Calculated properties

Compound; Symmetry; Theory; Calculated minimum vertical gap between the valence and conduction bands [eV]
Fe2 Ni1 O4; Imma; r²SCAN+U; 1.62
N4 O2 Sc4 Zr1; C2/m; HSE06; 2.29